Computed values

Task: estimate the r2SCAN on HSE06 geometries result for Sn-site Y (Y(Sn)) in rutile SnO2 (charge +1, spin 1, about C2v symmetry, nucleus: Sn with 6 O at 2.04 to 2.08 Å, 4.76 Å from the atom with the most spin, mean of 4 alike) (remark: the isotropic part lacks core polarization).
Answer: isotropic ¹¹⁹Sn hyperfine coupling a 16.6 MHz and axial ¹¹⁹Sn hyperfine coupling b (A∥ = a + 2b) -0.32 MHz